Calculated properties

We ran HSE06+rVV10 on r2SCAN+rVV10 geometries on one Y atom on free-standing monolayer 1H-MoS2 with three empty S columns about one ring (remark: the same calculation in r2SCAN+rVV10 missed its lab check) and found that its binding strength at the deepest site, measured from the isolated atom (positive if bound) is 6.79 eV, its ETS (through-sheet penetration, free atom = 0) is -3.86 eV, its most favorable site energy, adatom on the perfect sheet as reference is -4.20 eV and its energy of the penetration transition state referenced to the adatom on the pristine sheet is -1.28 eV.
We ran harmonic transition-state theory on rev-vdW-DF2 on scission of CH3Br* into CH3* and Br* on γ-TiAl(110) terminated by Al (remark: this method missed its lab check on barriers) and found that its lg(k_fwd/s⁻¹) at 200 °C is 5.7, its lg(k_fwd/s⁻¹) at 300 °C is 6.9, its lg(k_fwd/s⁻¹) at 400 °C is 7.7, its log10 of the reverse reaction rate per site in s⁻¹ at unit coverages and 300 °C is -4.3 and its common logarithm of the reaction probability per molecule striking the surface from the gas at 300 °C is -4.8.
We ran ωB97M-V/SMD//B3LYP-D4 with 12 explicit outer waters on aqueous [Ni(HO2)(OH)(H2O)4] (octahedral, triplet, ligand bound by 1 O, protonated at O; ligand, in any protonation state: peroxide) and found that its total charge on the outer waters from IAO population analysis is -0.05 e.
We ran RPBE//rev-vdW-DF2 on SiClI* → SiCl* + I* on the Si-terminated TaSi2(10-12) surface (remark: not checked against measurements; the surface itself rearranges) and found that its reaction energy with each species adsorbed separately is -0.72 eV.
When a Ga atom (bonded to 4 O at 1.80 to 1.91 Å) in a-InGaZnO4 model prepared by cooling at 3 K/ps (defect-free, melt-quenched sample 1) is calculated with r2SCAN with semicore states (remark: such values missed their lab check; a learned potential made the glass), the ⁷¹Ga QCC (C_Q) is 26.6 MHz.
We ran HSE06 on r2SCAN+rVV10 geometries on the 180° domain wall on (010) in polar orthorhombic (Pca21) ZrO2 (with the tetragonal pattern kept and the polar layers shifted by half a cell, at -2% biaxial strain across the polar axis) (remark: not checked against measurements) and found that its computed electronic band gap (of a single domain, on the supercell's k-mesh) is 5.5 eV, its computed electronic band gap (with the walls, on the supercell's k-mesh) is 5.5 eV, its ΔEv (relative to single domain) is 0.08 eV and its conduction band offset relative to a single domain is 0.02 eV.
When the dissociation of adsorbed CH3C(C)NH2 into adsorbed CH3C(C)NH and H on Rh(111) is calculated with rev-vdW-DF2 (remark: this method missed its lab check), the energy barrier for the surface reaction from the adsorbed initial state is 1.05 eV.
When the gas-phase reaction Zr(NH2)2(NMe2)2 → Zr(NH2)2(NMe2) + NMe2 is calculated with ωB97M(2)//PBE0-D3(BJ) (remark: not checked against measurements), the bond dissociation enthalpy at 298 K is 366.7 kJ/mol.
We ran DFT (r2SCAN) on the N interstitial (N_{i}) in zinc-blende aluminum arsenide in F-43m, no. 216 (remark: the spin is unsure; a lower state may be missing) and found that its number of singly occupied orbitals in the +1 charge state is 0.0, its number of singly occupied orbitals in the 0 charge state is 1, its number of singly occupied orbitals in the -1 charge state is 0.0, its number of singly occupied orbitals in the -3 charge state is 0.0 and its on-site magnetic moment of N in the 0 charge state, integrated over the PAW sphere is 0.07 μ_B.
When the Al(111)/w-Al0.67Sc0.33N(0001)/Al(111) capacitor in short circuit (8 cation planes thick, ordered alloy with zigzag chains of the rarer cation, fcc Al strained to fit the film, abrupt single-domain model, with 1/3 N removed for each outermost cation at its top interface, at the bottom electrode) is calculated with TASK on r2SCAN+rVV10 geometries (remark: the same calculation in r2SCAN+rVV10 missed its lab check; an electrode reconstructed; includes any change in the interface's bonding), the n-type SBH difference between polarization states (away from minus toward the electrode) is -0.33 eV.
When orthorhombic Pca2_1 HfO2 doped with Si on 3.12% of the cation sites, with uncompensated vacancies on 1.56% of the O sites (fully relaxed, single Hf31SiO63 SQS) is calculated with r2SCAN+rVV10, the Si effective coordination number is 5.4, the mean bond length around Si is 1.809 angstrom, the Hf effective coordination number is 6.6, the mean bond length around Hf is 2.127 angstrom, the O effective coordination number is 3.3 and the mean bond length around O is 2.107 angstrom.
When an isolated pair of neutral P and Zr atoms (lowest electronic state found) is calculated with scalar-relativistic r2SCAN, the HOMO eigenvalue at an interatomic distance of 0.5 Å is -4.19 eV, the HOMO eigenvalue at an interatomic distance of 0.6 Å is -3.81 eV, the HOMO eigenvalue at an interatomic distance of 0.7 Å is -4.03 eV, the HOMO eigenvalue at an interatomic distance of 0.8 Å is -4.73 eV, the HOMO eigenvalue at an interatomic distance of 0.9 Å is -3.59 eV and the HOMO eigenvalue at an interatomic distance of 1 Å is -3.47 eV.
We ran rev-vdW-DF2 on Mo(C6H6) adsorbed on the Si-terminated (112) surface of tetragonal MoSi2 and found that its nearest surface Si distance from adsorbate Mo is 2.59 angstrom, its minimum Mo(ads)-Mo(surf) bond distance is 3.25 angstrom, its longest molybdenum-carbon bond length in the adsorbate is 2.34 angstrom and its longest C-C bond length in the adsorbate is 1.43 angstrom.
We ran HSE06 on r2SCAN+rVV10 geometries on rock-salt GaN co-doped with 8.33 at.% Ca and 8.33 at.% Si (cation basis) (fully relaxed, single Ga40Ca4Si4N48 SQS) (remark: the same calculation in r2SCAN+rVV10 missed its lab check) and found that its energy difference from the wurtzite phase, E − E_wurtzite is 772.0 meV per formula unit.
When the etch step (*O)3SiCl + HF(g) → (*O)3SiF + HCl(g) (HF replacing Cl) on α-cristobalite SiO2(101) with 4.9 Cl per nm² (1.63 nm² cell) is calculated with transition-state theory on rev-vdW-DF2//r2SCAN+rVV10 (remark: r2SCAN+rVV10 missed its lab check on barriers), the log₁₀ of the barrier-crossing rate (s⁻¹ per free site) from the gas phase at 25 °C and 1 Torr is -14.4, the log₁₀ of the barrier-crossing rate (s⁻¹ per free site) from the gas phase at 250 °C and 1 Torr is -7.1, the log₁₀ of the barrier-crossing rate (s⁻¹ per free site) from the gas phase at 600 °C and 1 Torr is -3.2, the log10 of the forward rate constant (s⁻¹) at 25 °C, starting from the adsorbed reactant is -8.4 and the log10 of the forward rate constant (s⁻¹) at 250 °C, starting from the adsorbed reactant is 0.0.
We ran HISS on substitutional Ru on the Ga site (RuGa) in zinc-blende gallium phosphide (total magnetic moment 1 μB for q = 0 and 2 μB for q = -1) (remark: the spin is unsure; this method missed its lab check) and found that its (-1/0) charge transition level above the VBM is 1.47 eV and its (-1/0) charge transition level below the CBM is 1.07 eV.